{"compound": "MoW18Zn17N36", "space_group": "P-3m1, no. 164", "method": "r²SCAN", "magnetic moment [μB/atom]": 0.04}
{"compound": "ZnNi5", "space_group": "Cmmm, no. 65", "method": "r²SCAN", "mean energy of a set of vacancies [eV]": 1.38}